{"compound": "rock-salt ScP", "space_group": "Fm-3m", "system": "(001) surface, 15.9 Å film", "method": "PBE", "density of states within about 0.2 eV of the Fermi level [states/eV per atom]": 0.118}
{"compound": "Ru-Ni compound RuNi", "space_group": "C2/m, #12", "method": "PBE+D2", "density of states within about 0.2 eV of the Fermi level [states/eV per atom]": 1.124, "mean Fermi velocity [10⁵ m/s]": 3.389}
{"compound": "GaIn2NSb2 (1 0 0) surface", "space_group": "I-4m2, #119", "system": "6.1 Å thick film", "method": "PBE+D3", "density of states within about 0.2 eV of the Fermi level [states/eV per atom]": 0.194}
{"compound": "TaNbWC3", "space_group": "Imm2", "method": "PBE", "density of states within about 0.2 eV of the Fermi level [states/eV per atom]": 0.401}